Calculated properties

According to transition-state theory with Eckart tunneling on ωB97M-V//ωB97X-D3(BJ), the protolytic elimination of HCl from AlCl₃ + HCOOH to form Al(HCOO)Cl₂ in the gas phase (remark: this method missed its lab check on rates; overstated, as the saddle lies below the reactants) has a log10 k at 100 °C (high-pressure limit, k in cm³ molecule⁻¹ s⁻¹) of -10.1, a log10 k at 200 °C (high-pressure limit, k in cm³ molecule⁻¹ s⁻¹) of -10.8, a log10 k at 300 °C (high-pressure limit, k in cm³ molecule⁻¹ s⁻¹) of -11.3 and a log10 k at 400 °C (high-pressure limit, k in cm³ molecule⁻¹ s⁻¹) of -11.6. According to optB88-vdW//r2SCAN+rVV10, the reaction O-[C4H12NSi]* + HfCp(NMe2)3 → O-Hf(C5H5)(NMe2)2* + [C4H12NSi]NMe2 (HfCp(NMe2)3 = (cyclopentadienyl)tris(dimethylamido)hafnium) at a full inhibitor layer of bis(dimethylamino)dimethylsilane (bound by SiMe2(NMe2)2 + H* → SiC4H12N* + C2H7N; 2.1 per nm²) on amorphous SiO₂ with 4.1 OH/nm² (1.45 nm² cell) (remark: not checked against measurements; an unconfirmed saddle; one patch of a glass that a learned potential made; the slab has a lower form) has a ΔE_TS (vs. separated reactants) of 1.29 eV and an activation energy from the adsorbed state of 2.41 eV. At the r2SCAN+rVV10 level, the reaction RuO3(OH)* + H2 → RuHO2(OH)2* on AlN(0001), with NH2 on three in four of the top Al atoms and NH3 on the rest, carrying the product of N-H* + RuO4 → N-RuO3(OH)* (1.00 nm² cell) (remark: not checked against measurements; other bonds change too; the polar slab has an unscreened field; the reference surface relaxed to a lower form; the surface rearranged as it relaxed) shows an energy change of reaction from isolated reactants to adsorbed products of 0.50 eV. At the LAK on r2SCAN geometries level, an O atom (neighbours Zn at 1.97 Å (which has 3 O), In at 2.12 Å (5 O), Zn at 2.14 Å (5 O), Zn at 2.14 Å (4 O); 2.59 Å from the defect) at interstitial H (charge 0; as H on metal; nearest metals Zn at 1.7 Å, Zn at 1.7 Å, In at 3.0 Å, Ga at 3.3 Å and Zn at 3.7 Å) in amorphous oxide with a metal composition of In:Ga:Zn = 5:1:6 (remark: a learned potential made the glass; the structure isn't a minimum in HSE06; this form is never the stable one in HSE06) shows an isotropic hyperfine interaction constant of the ¹⁷O nucleus of -38.0 MHz, a ¹⁷O HFC tensor principal value of least magnitude of -15.2 MHz, a principal ¹⁷O hyperfine coupling constant of intermediate magnitude of -15.6 MHz and a ¹⁷O hyperfine tensor eigenvalue of greatest magnitude of -83.2 MHz. At the transition-state theory on rev-vdW-DF2//r2SCAN+rVV10 level, RuO4 adsorbed on a full inhibitor layer of C6H6 (bound by C6H6 → C6H6*; 2.5 per nm²), less one molecule per cell, on clean ruthenium (0001) surface (1.57 nm² cell) (remark: not checked against measurements; with estimated vibrations) shows an activation energy for molecular desorption from the Arrhenius equation at 250 °C of 4.20 eV, a log10 of the molecular desorption rate constant in s⁻¹ at 150 °C of -32.3, a log10 of the molecular desorption rate constant in s⁻¹ at 250 °C of -22.7 and a log10 of the molecular desorption rate constant in s⁻¹ at 350 °C of -16.3. According to DFT (r2SCAN), Au on Si's site next to interstitial O in diamond cubic Si (Fd-3m) (charge 0, Cs symmetry, local vibrational mode: the highest of 2, an asymmetric Si-O-Si stretch) has a ν_harm of 1082 cm^-1, a vibrational wavenumber in the harmonic approximation using a cell with 64 sites and a single k point of 1079 cm^-1 and a harmonic wavenumber after ¹⁶O → ¹⁸O isotopic substitution of the defect's oxygen of 1032 cm^-1. At the PBE0-D3(BJ)//ωB97X-D3(BJ) level, gaseous CoCl2(NMe3)⁺ (quintet, in loosely held pieces, cation of: dichloro(trimethylamine)cobalt) (remark: the triplet is spin-contaminated, so the true gap may differ much; a ground state's spin is unsure) shows an electronic energy of the S = 1 state relative to the S = 2 state of 0.33 eV. At the hybrid DFT (HSE06) level, rock-salt ScSe (Fm-3m) (r2SCAN structure) (remark: the lattice has imaginary phonons at 295 K in one or more functionals) shows a ballistic conductance per unit area across the (001) plane of 0.718 ×10¹⁵ S/m², a ballistic conductance per unit area across the (110) plane of 0.799 ×10¹⁵ S/m² and a ballistic conductance per unit area across the (111) plane of 0.835 ×10¹⁵ S/m².